{"compound": "Sr2MgAu7", "space_group": "P-4m2", "method": "r2SCAN meta-GGA", "average atomic basin volume of strontium from Bader analysis [Å^3]": 18.6, "average atomic basin volume of magnesium from Bader analysis [Å^3]": 6.7, "average atomic basin volume of gold from Bader analysis [Å^3]": 25.9}
{"compound": "Sc4Ni3Al16", "space_group": "P4/mmm, #123", "method": "r2SCAN meta-GGA", "average atomic basin volume of scandium from Bader analysis [Å^3]": 11.7, "average atomic basin volume of nickel from Bader analysis [Å^3]": 28.2, "average atomic basin volume of aluminum from Bader analysis [Å^3]": 15.2}
{"compound": "Zr5Co4", "space_group": "C2/m, #12", "method": "r2SCAN meta-GGA", "average atomic basin volume of zirconium from Bader analysis [Å^3]": 15.6, "average atomic basin volume of cobalt from Bader analysis [Å^3]": 18.9}
{"compound": "SrCu3S3", "space_group": "P6_3/m, #176", "method": "r2SCAN meta-GGA", "average atomic basin volume of strontium from Bader analysis [Å^3]": 18.3, "average atomic basin volume of copper from Bader analysis [Å^3]": 16.1, "average atomic basin volume of sulfur from Bader analysis [Å^3]": 25.5}